Calculated properties

Se-site As in a sheet of ZrSeTe (1 in every 12 substituted) was studied in r2SCAN+D3(BJ)-ATM, where its computed E_LUMO − E_HOMO equals 0.000 eV.